otherwise hydrogen-terminated Si(111) surface, reaction SiH3Cl(g) → SiH2Cl* + H* (dissociative adsorption) at two neighbouring top atoms (bare Si and bare Si), cell cross-section 1.15 nm² parallel to the surface
functional: r²SCAN+rVV10
length of the new Si-Si bond in the product: 2.34 Å
length of the new H-Si bond in the product: 1.49 Å

gas-phase reaction CH3CH2I → C2H4 + HI
functional: transition-state theory on ωB97M-V//PBE0-D3(BJ) with Lindemann falloff
remark: this method missed its lab check on main-group rates
log10 of the rate constant in s⁻¹ (300 °C, in 100 Pa of N2): -7.2

NiSi$_2$ (space group #225), isolated 1.24 nm thick (111) slab, 12 atomic layers, Si termination top and bottom, bulk-truncated d$_{12}$(Si–Ni) = 0.78 Å, ordered Cl adatoms (8 nm⁻²) on the top face only
functional: r2SCAN
density of states at the Fermi level (per atom of the conductor): 0.206 states/(eV atom)

pristine W(110), reaction [C8H20NSi]* + Hf(NMe2)4 → NMe2* + [C8H20NSi]Hf(NMe2)3* (Hf(NMe2)4 = tetrakis(dimethylamido)hafnium) at a full inhibitor layer of butyl(dimethylamino)dimethylsilane (bound by SiMe2(nBu)(NMe2) → SiC8H20N* + ½ H2; 2.0 per nm²), less one molecule per cell,, cell footprint 1.48 nm²
functional: optB88-vdW//r²SCAN+rVV10
remark: not checked against measurements; an unconfirmed saddle
transition-state energy (relative to the separated reactants): 1.22 eV
activation barrier (from the adsorbed state): 2.26 eV

OH-terminated amorphous Al$_2$O$_3$ (7.2 OH nm⁻²), reaction O-H* + Hf(MeCp)2Me2 → O-Hf(MeCp)2Me* + CH4 (Hf(MeCp)2Me2 = dimethylbis(methylcyclopentadienyl)hafnium), cell footprint 2.22 nm²
functional: rev-vdW-DF2//r²SCAN+rVV10
remark: r2SCAN+rVV10 missed its lab check on barriers; one patch of a glass that a learned potential made; the slab has a lower form
transition-state energy (relative to the separated reactants): -0.63 eV

OH-terminated amorphous SiO$_2$ (4.1 OH nm⁻²), reaction Ru(chd)(CO)3 → Ru(chd)(CO)2* + CO (Ru(chd)(CO)3 = tricarbonyl(1,3-cyclohexadiene)ruthenium) at a full inhibitor layer of trimethoxy(propyl)silane (bound by Si(nPr)(OMe)3 + H* → SiC5H13O2* + CH4O; 2.8 per nm²), less one molecule per cell,, cell footprint 1.45 nm²
functional: optB88-vdW//r²SCAN+rVV10
remark: not checked against measurements; an unconfirmed saddle; one patch of a glass that a learned potential made; the slab has a lower form
transition-state energy (relative to the separated reactants): 0.53 eV
activation barrier (from the adsorbed state): 1.51 eV
shift of the transition-state energy by the inhibitor (inhibited less uninhibited surface, each at its best site): -0.05 eV

a-In–Ga–Zn–O with cation ratio In:Ga:Zn = 2:1:3, Zn atom (bonded to 4 O; 2.81 Å from the defect) at interstitial H (charge -1; as a hydroxyl; nearest metals Zn at 2.4 Å, Zn at 2.6 Å, In at 2.7 Å, In at 2.7 Å and Zn at 2.8 Å)
functional: r2SCAN
remark: such values missed their lab check; a learned potential made the glass; it may ionize in a larger cell; metals trap two of the electrons, and in HSE06 such forms are almost never as stable as charge +1; includes a lasting rearrangement of the glass; the sign means little, as η is near 1
quadrupole coupling C_Q of ⁶⁷Zn: -17.2 MHz
field-gradient asymmetry η: 0.96

reaction CH$_3$CCl$_3$(g) + e⁻ → CCl$_3$(g) + CH$_3$⁻(g), parent molecule: 1,1,1-trichloroethane
functional: r²SCAN-D4//ωB97X-D3(BJ)
remark: not checked against measurements
thermochemical threshold energy at 0 K: 3.38 eV

monoclinic HfO$_2$, C-for-Hf substitution, charge-neutral defect, C relaxed from the lattice site to an interstitial-like position next to a vacancy
functional: r2SCAN
distance from C to Hf (the nearest Hf among the neighbors of C and of its starting site): 2.57 Å
stretching force constant between C and Hf (the nearest Hf among the neighbors of C and of its starting site): 8.1 eV/Å²
distance from C to O (the 5th nearest O among the neighbors of C and of its starting site): 3.08 Å
stretching force constant between C and O (the 5th nearest O among the neighbors of C and of its starting site): -1.0 eV/Å²
distance from C to O (the 6th nearest O among the neighbors of C and of its starting site): 3.24 Å
stretching force constant between C and O (the 6th nearest O among the neighbors of C and of its starting site): -0.9 eV/Å²

O$_2$ adsorbed on Ge(100)-(2×1) with one OH and one H per dimer, all OH on the same side of the row, molecular adsorption, coverage 0.78 nm⁻²
functional: r²SCAN+rVV10
remark: at best metastable, as a reacted form is lower in r2SCAN+rVV10; a bond of the surface opens
shortest bond from adsorbate O to surface Ge: 1.82 Å
largest change in O-O bond length on adsorption: 0.274 Å

lanthanum-doped wurtzite AlN (4.17% of cation sites), 0 GPa, Al$_{46}$La$_2$N$_{48}$ quasirandom supercell, single configuration
functional: LDA
remark: the same calculation in r2SCAN+rVV10 missed its lab check
electromechanical coupling kt²: 8.1 %

pristine Ru(0001), reaction HfCp(NMe2)3 → C11H22HfN3* + H* (by C-H scission; HfCp(NMe2)3 = (cyclopentadienyl)tris(dimethylamido)hafnium) at a full inhibitor layer of trimethylamine (bound by NMe3 → C3H8N* + ½ H2; 3.2 per nm²), cell footprint 1.57 nm²
functional: r²SCAN+rVV10
remark: an unconfirmed saddle; the inhibitors move aside, over an unknown barrier
reacting C-H distance at the transition state: 1.63 Å
reacting H-Ru distance at the transition state: 1.71 Å
reacting C-Ru distance at the transition state: 2.43 Å

a-In–Ga–Zn–O with cation ratio In:Ga:Zn = 1:3:6, O atom (bonded to 1 Ga and 2 Zn; 3.56 Å from the defect) at interstitial H (charge -1; as a hydroxyl; nearest metals Ga at 2.4 Å, Zn at 2.5 Å, Zn at 2.6 Å, Zn at 2.7 Å and Ga at 2.9 Å)
functional: LAK on r²SCAN geometries
remark: such values missed their lab check; a learned potential made the glass; metals trap two of the electrons, and in HSE06 such forms are almost never as stable as charge +1; includes a lasting rearrangement of the glass; the sign means little, as η is near 1
quadrupole coupling C_Q of ¹⁷O: -4.51 MHz

bare Cu(100), reaction H2 → H* + H*, 1.01 nm² cell
functional: RPBE//r²SCAN+rVV10
remark: not checked against measurements
reaction energy (from the separated reactants to the adsorbed products): -0.10 eV

Cu$_2$O (space group #224), interstitial Li
functional: HSE06
remark: a lower state may be missing; the carriers may be the host's own; a further charge may be stable; this method missed its lab check
highest stable charge: 1 e
lowest stable charge: 0.00 e

the reaction Mo(EtCp)2* → Mo(EtCp)* + (EtCp)* on Mo(110)
functional: optB88-vdW//rev-vdW-DF2
remark: the same calculation in rev-vdW-DF2 missed its lab check
activation barrier from the adsorbed reactant: 0.37 eV